crystal & space group & theory & result \\
\hline
Y3CuSi3 & C2/m & DFT (r2SCAN) & 4d-projected local density of states at the Fermi level per eV per yttrium atom 0.47; 3d-projected local density of states at the Fermi level per eV per copper atom 0.062; 3p-projected local density of states at the Fermi level per eV per silicon atom 0.13 \\
RhCoHfMg & F$\bar{4}$3m & DFT (r2SCAN) & 5d-projected local density of states at the Fermi level per eV per hafnium atom 0.49; 3d-projected local density of states at the Fermi level per eV per cobalt atom 0.26; 4d-projected local density of states at the Fermi level per eV per rhodium atom 0.22 \\
Mg2NiSn & P63/mmc & DFT (r2SCAN) & 3d-projected local density of states at the Fermi level per eV per nickel atom 0.31; 5s-projected local density of states at the Fermi level per eV per tin atom 0.017; 5p-projected local density of states at the Fermi level per eV per tin atom 0.41 \\
Ti$_2$ZrS & Pnma & DFT (r2SCAN) & 4d-projected local density of states at the Fermi level per eV per zirconium atom 0.49; 3d-projected local density of states at the Fermi level per eV per titanium atom 0.68; 3p-projected local density of states at the Fermi level per eV per sulfur atom 0.031 \\
AlPt$_3$Sr$_3$ & Cmcm & DFT (r2SCAN) & 4d-projected local density of states at the Fermi level per eV per strontium atom 0.35; 5d-projected local density of states at the Fermi level per eV per platinum atom 0.22; 3p-projected local density of states at the Fermi level per eV per aluminum atom 0.54 \\
GaRh$_5$V$_2$ & Pbam & DFT (r2SCAN) & 3d-projected local density of states at the Fermi level per eV per vanadium atom 1.60; 4d-projected local density of states at the Fermi level per eV per rhodium atom 0.58; 4s-projected local density of states at the Fermi level per eV per gallium atom 0.020; 4p-projected local density of states at the Fermi level per eV per gallium atom 0.10 \\
Ca2PdAg & Fm-3m & DFT (r2SCAN) & 3d-projected local density of states at the Fermi level per eV per calcium atom 0.49; 4d-projected local density of states at the Fermi level per eV per palladium atom 0.087; 4d-projected local density of states at the Fermi level per eV per silver atom 0.019 \\
BaAg4In6 & P-6m2 & DFT (r2SCAN) & 5d-projected local density of states at the Fermi level per eV per barium atom 0.44; 4d-projected local density of states at the Fermi level per eV per silver atom 0.048; 5s-projected local density of states at the Fermi level per eV per indium atom 0.11; 5p-projected local density of states at the Fermi level per eV per indium atom 0.35 \\
Nb$_6$Si$_5$ & Ibam & DFT (r2SCAN) & 4d-projected local density of states at the Fermi level per eV per niobium atom 0.78; 3p-projected local density of states at the Fermi level per eV per silicon atom 0.11 \\
Ni$_2$YGe$_3$ & I4/mmm & DFT (r2SCAN) & 4d-projected local density of states at the Fermi level per eV per yttrium atom 0.60; 3d-projected local density of states at the Fermi level per eV per nickel atom 0.58; 4s-projected local density of states at the Fermi level per eV per germanium atom 0.039; 4p-projected local density of states at the Fermi level per eV per germanium atom 0.28 \\
YScRuO6 & P-31c & DFT (r2SCAN) & 4d-projected local density of states at the Fermi level per eV per yttrium atom 0.037; 3d-projected local density of states at the Fermi level per eV per scandium atom 0.044; 4d-projected local density of states at the Fermi level per eV per ruthenium atom 1.23; 2p-projected local density of states at the Fermi level per eV per oxygen atom 0.34 \\
Fe2NbGe & Fm-3m & DFT (r2SCAN) & 3d-projected local density of states at the Fermi level per eV per iron atom 0.40; 4d-projected local density of states at the Fermi level per eV per niobium atom 0.16; 4s-projected local density of states at the Fermi level per eV per germanium atom 0.009; 4p-projected local density of states at the Fermi level per eV per germanium atom 0.11 \\
Ti2W2Rh & I4/mmm & DFT (r2SCAN) & 3d-projected local density of states at the Fermi level per eV per titanium atom 0.34; 5d-projected local density of states at the Fermi level per eV per tungsten atom 0.21; 4d-projected local density of states at the Fermi level per eV per rhodium atom 0.36 \\
TbPdGa2 & Cmcm & DFT (r2SCAN) & 5d-projected local density of states at the Fermi level per eV per terbium atom 0.68; 4d-projected local density of states at the Fermi level per eV per palladium atom 0.18; 4s-projected local density of states at the Fermi level per eV per gallium atom 0.030; 4p-projected local density of states at the Fermi level per eV per gallium atom 0.29 \\
Hg$_3$OsSc$_4$ & P4/mmm & DFT (r2SCAN) & 3d-projected local density of states at the Fermi level per eV per scandium atom 0.91; 5d-projected local density of states at the Fermi level per eV per osmium atom 0.13; 5d-projected local density of states at the Fermi level per eV per mercury atom 0.032 \\
Mg5Au4 & P63/mcm & DFT (r2SCAN) & 5d-projected local density of states at the Fermi level per eV per gold atom 0.034 \\